Formula	Symmetry	Case	Method	Computed surface bandgap Eg [eV]
CaZn2P2	P-3m1	(0001) surface, ending in Zn over P	r²SCAN	1.12